At the DFT-r2SCAN level, cubic AlAgLaSr in No. 216 (constrained to the SrLaAgSn lattice) shows an electron-phonon coupling constant λ of 0.606 and an electrons' mean free path at 300 K of 3.515 nm.
According to DFT-PBEsol, orthorhombic AuPtCa₂ in No. 38 has an electron-phonon coupling constant λ of 0.148 and an electrons' mean free path at 300 K of 23.45 nm.